Calculated properties

Calculations on monolayer ZrNCl on Pb(111) with r2SCAN+rVV10 with HSE06 band edges (remark: this method failed a lab check: a barrier's change between two contacts, against spectra) yield an electron Schottky barrier of 0.152 eV and a hole Schottky barrier of 2.73 eV. Calculations on ScCrC2 in P63/mmc with r2SCAN+rVV10 yield a maximum local moment m_max of 1.16 μB, a saturation magnetic polarisation Js of 0.00 T, a Fermi-level spin polarization magnitude of 0.00 % and a magnetic energy difference ΔE = E_other − EFM (lowest-energy other order) of -65 meV per magnetic atom. With r2SCAN+rVV10 with HSE06 band edges, we obtain for the cubic K2S(110)/orthorhombic ZrO2(110) heterojunction a valence band offset Ev(film) − Ev(substrate) of 1.36 eV and a conduction band offset Ec(film) − Ec(substrate) of -0.782 eV. Calculations on rhombohedral ZnPdF6(12-32) covered by rhombohedral BaSnF6(11-20) with r2SCAN+rVV10 yield a work of separation of 0.545 J/m2, a d_min (film–substrate) of 1.95 angstrom and an interface dipole of -0.624 eV. With r2SCAN+rVV10 with HSE06 band edges, we obtain for the trigonal CaMg2N2(0001)/hexagonal CuI(10-10) heterojunction a valence band offset Ev(film) − Ev(substrate) of 0.329 eV and a conduction band offset Ec(film) − Ec(substrate) of 1.04 eV. With HSE06+SOC, we obtain for the CdxMg1−xS (x = 0.3125)–ZnSe heterointerface, (110) orientation, at the in-plane lattice constant of GaAs a conduction band offset Ec(second layer) − Ec(first layer) of -0.0791 eV, a valence band offset Ev(first layer) − Ev(second layer) of -1.13 eV, a calculated energy gap of the first layer of 3.52 eV and a calculated energy gap of the second layer of 2.32 eV. With r2SCAN meta-GGA, we obtain for theta-Al2O3 in C2/m a B0 of 205 GPa. In the lab, Al2O3 (phase not stated) shows a bulk modulus of 253 GPa. Calculations on I4/mcm W5Si3(110) on P63/mmc Tl(0001) with r2SCAN+rVV10 yield a work of separation of 1.93 J/m2, a d_min (film–substrate) of 2.91 angstrom and a contact potential difference Φ(film) − Φ(substrate) of 1.04 eV. With r2SCAN+rVV10, we obtain for tetragonal CuAl2(211) covered by tetragonal YSi2(103) a work of separation of 1.89 J/m2, a d_min (film–substrate) of 2.20 angstrom and a contact potential difference Φ(film) − Φ(substrate) of 0.0676 eV. Calculations on the a-HfO2–Ni3Sc interface with r2SCAN meta-GGA (remark: a learned potential made the glass) yield an electrode work function (WF) after interface cleavage of 3.39 eV and a work per unit area to separate the interface without relaxation of 3.24 J/m2. With r2SCAN+rVV10, we obtain for tetragonal Zr3GeO8(101) covered by cubic Al(111) (remark: this method failed a lab check: work of separation) a work of separation of 1.45 J/m2. With r2SCAN with hybrid band edges, we obtain for the a-Al0.9Sn0.1O0.94N0.4–GaN interface (remark: a learned potential made the glass) a valence band offset Ev(semiconductor) − Ev(insulator) of 0.566 eV. Calculations on monoclinic LaVO4(001) covered by cubic Sc3InN(100) with r2SCAN+rVV10 yield a d_min (film–substrate) of 1.92 angstrom and an interface dipole of -0.673 eV. Calculations on the orthorhombic Si2N2O(110)/hexagonal BeO(0001)B heterojunction, lattice match 3 with r2SCAN+rVV10 with HSE06 band edges yield a valence band offset Ev(film) − Ev(substrate) of 2.88 eV and a conduction band offset Ec(film) − Ec(substrate) of -0.0671 eV. With r2SCAN+rVV10, we obtain for P-4m2 Si3Ge(210) [diamond structure (310)] on Fm-3m NaBr(100) a work of separation of 0.287 J/m2, a d_min (film–substrate) of 2.52 angstrom and an interface dipole of 0.947 eV. Calculations on the tetragonal Rb2CaH4(001)/trigonal SiO2(01-11) heterojunction with r2SCAN+rVV10 with HSE06 band edges yield a valence band offset Ev(film) − Ev(substrate) of 1.95 eV and a conduction band offset Ec(film) − Ec(substrate) of -1.49 eV. Calculations on R-3m TlErS2(0001) on P4mm BaTiO3(100) with r2SCAN+rVV10 with HSE06 band edges (remark: 4f levels left out) yield a valence band offset Ev(film) − Ev(substrate) of 0.577 eV and a conduction band offset Ec(film) − Ec(substrate) of -0.895 eV. With r2SCAN+rVV10 with HSE06 band edges, we obtain for P4/mbm V3B2(110) on R-3 Te4O9(0001) (remark: this method failed a lab check: a barrier's change between two metals on one substrate) an electron Schottky barrier of 0.971 eV and a hole Schottky barrier of 2.65 eV. Calculations on Fm-3m LiBr(100) on Fm-3m LiF(100) with r2SCAN+rVV10 with HSE06 band edges yield a valence band offset Ev(film) − Ev(substrate) of 3.47 eV and a conduction band offset Ec(film) − Ec(substrate) of -2.24 eV. Calculations on monoclinic Ni3Sn4(001)/cubic InAs(100) with r2SCAN+rVV10 with HSE06 band edges (remark: this method failed a lab check: a barrier's change between two metals on one substrate) yield an electron Schottky barrier of -0.177 eV and a hole Schottky barrier of 0.468 eV. With a dielectric-dependent hybrid+SOC, we obtain for the LaScxIn1−xO3 (x = 0.75)–BaSnxTi1−xO3 (x = 0.25) heterointerface, (001) orientation, at the in-plane lattice constant of NdScO3 (remark: this method failed a lab check: barrier for electrons) a conduction band offset Ec(second layer) − Ec(first layer) of -2.90 eV. Calculations on tetragonal SnO2(101) covered by orthorhombic MgTi2O5(001) with r2SCAN+rVV10 yield a work of separation of 1.76 J/m2, a d_min (film–substrate) of 1.96 angstrom and an interface dipole of -0.887 eV. Calculations on Fm-3m Al(100) on Pnma PdSi(011) with r2SCAN+rVV10 yield a work of separation of 2.15 J/m2, a d_min (film–substrate) of 2.41 angstrom and a contact potential difference Φ(film) − Φ(substrate) of -0.522 eV. Calculations on TiNi6Cu in P4/mmm with r2SCAN meta-GGA yield a maximum local moment m_max of 0.40 μB, a saturation magnetic polarisation Js of 0.25 T, a Fermi-level spin polarization magnitude of 61 % and a magnetic energy difference ΔE = E_other − EFM (lowest-energy other order) of 22 meV per magnetic atom.